Simulation summary

At the r²SCAN level, a Zn atom (bonded to 4 O; 2.49 Å from the defect) at interstitial H (charge -1; as a hydroxyl; nearest metals Zn at 2.3 Å, In at 2.4 Å, Zn at 2.4 Å, Zn at 2.5 Å and Zn at 2.8 Å) in InGaZnO4 (amorphous) (remark: such values missed their lab check; a learned potential made the glass; it may ionize in a larger cell; metals trap two of the electrons, and in HSE06 such forms are almost never as stable as charge +1; includes a lasting rearrangement of the glass) shows a C_Q (e²qQ/h) of ⁶⁷Zn of -21.1 MHz and a ηQ of 0.65.